DFT results

Ta₃C₂ (R-3c, No. 167) | r²SCAN, intrinsic part, bands filled at 300 K | spin Hall conductivity in r2SCAN: -767 ħ/e S/cm | spin Hall conductivity in r2SCAN with the spin along its own flow: 329 ħ/e S/cm
In4Bi3 (I-43d) | r²SCAN, intrinsic part, bands filled at 300 K | spin Hall conductivity in r2SCAN: 1201 ħ/e S/cm | spin Hall conductivity in r2SCAN with the spin along its own flow: 0 ħ/e S/cm
BiTe₂ (C2/m, No. 12) | r²SCAN, intrinsic part, bands filled at 300 K | spin Hall conductivity in r2SCAN: 480 ħ/e S/cm | spin Hall conductivity in r2SCAN with the spin along its own flow: 101 ħ/e S/cm
Ir₃HfTe₂ (P-3m1, No. 164) | r²SCAN, intrinsic part, bands filled at 300 K | spin Hall conductivity in r2SCAN: 661 ħ/e S/cm | spin Hall conductivity in r2SCAN with the spin along its own flow: 312 ħ/e S/cm
BiNb₃ (Pm-3n, No. 223) | r²SCAN, intrinsic part, bands filled at 300 K | spin Hall conductivity in r2SCAN: -793 ħ/e S/cm | spin Hall conductivity in r2SCAN with the spin along its own flow: 0 ħ/e S/cm
Pb₂Pt₃Sb (Cmcm, No. 63) | r²SCAN, intrinsic part, bands filled at 300 K | spin Hall conductivity in r2SCAN: 595 ħ/e S/cm | spin Hall conductivity in r2SCAN with the spin along its own flow: 346 ħ/e S/cm
Ta₃HfC₂ (Pm, No. 6) | r²SCAN, intrinsic part, bands filled at 300 K | spin Hall conductivity in r2SCAN: -790 ħ/e S/cm | spin Hall conductivity in r2SCAN with the spin along its own flow: 274 ħ/e S/cm
BiSb₃ (R3m, No. 160) | r²SCAN, intrinsic part, bands filled at 300 K | spin Hall conductivity in r2SCAN: 507 ħ/e S/cm | spin Hall conductivity in r2SCAN with the spin along its own flow: 230 ħ/e S/cm